Calculated properties

Calculations on an interstitial phosphorus atom in Hf5 N6 Sc1 (space group C2/m, #12) with r2SCAN meta-GGA yield a net spin moment change of the simulation cell after inserting one phosphorus atom of 0.00 μB. With r2SCAN meta-GGA, we obtain for interstitial P in HfTiN2 (space group R-3m) a net spin moment change of the simulation cell after inserting one phosphorus atom of 0.00 μB. With r²SCAN+U, we obtain for interstitial P in CaFeO2 (space group P-421m) a net spin moment change of the simulation cell after inserting one phosphorus atom of 1 μB. With r2SCAN meta-GGA, we obtain for an interstitial phosphorus atom in C2 Si1 V5 (space group I4/mcm, #140) a net spin moment change of the simulation cell after inserting one phosphorus atom of 0.00 μB. With r2SCAN meta-GGA, we obtain for an interstitial phosphorus atom in C3 Ta1 Zr2 (space group I4/mmm, #139) a net spin moment change of the simulation cell after inserting one phosphorus atom of 0.00 μB. Calculations on an interstitial phosphorus atom in C3 N1 Zr4 (space group R-3m, #166) with r2SCAN meta-GGA yield a net spin moment change of the simulation cell after inserting one phosphorus atom of 0.00 μB. Calculations on interstitial P in RbAg3Al2 (space group Cmcm) with r2SCAN meta-GGA yield a net spin moment change of the simulation cell after inserting one phosphorus atom of 0.00 μB. With r2SCAN meta-GGA, we obtain for an interstitial phosphorus atom in cubic Zn₃N₂ a net spin moment change of the simulation cell after inserting one phosphorus atom of 1.06 μB.